DFT results

We ran HSE06-D3(BJ)//r2SCAN+rVV10 on H2 adsorbed on a full inhibitor layer of trimethoxy(propyl)silane (bound by Si(nPr)(OMe)3 + H* → SiC5H13O2* + CH4O; 2.0 per nm²) on amorphous TiO2 with 4.1 OH per nm² (1.46 nm² cell) (remark: r2SCAN+rVV10 missed its lab check on layers' densities and losses; one patch of a glass that a learned potential made) and found that its E_ads of the molecule (negative = bound) is -0.11 eV. We ran r2SCAN+rVV10 on a 4-atom Co cluster on the bare NiAl(110) surface (most stable structure located, not reacted with the substrate) (remark: this method missed its lab check; the reference is hcp Co, though this method puts fcc lower) and found that its formation energy per atom with respect to bulk metal is 1.04 eV. We ran r2SCAN+rVV10 on the reaction N(surface) + H2O(g) + 1/2 H2(g) → O(surface) + NH3(g) on initially bare cubic TaN(100), after replacing 7.8 N per nm² by O (0.77 nm² cell) (remark: not checked against measurements; a rebuilt layer, which a real surface needn't reach; the starting surface has a lower form) and found that its mean energy change of the reaction on going from zero to this coverage is -1.16 eV and its average reaction energy from 5.2 per nm² to this coverage is -1.42 eV. We ran HSE06 on r2SCAN geometries on an O atom (bonded to 1 In, 1 Ga and 2 Zn at 1.85 to 2.25 Å) in amorphous In-Ga-Zn oxide (In:Ga:Zn = 3:1:2) (defect-free, quenched sample 3) (remark: such values missed their lab check; a learned potential made the glass) and found that its ¹⁷O quadrupole coupling C_Q (eQV_zz/h) is -2.95 MHz.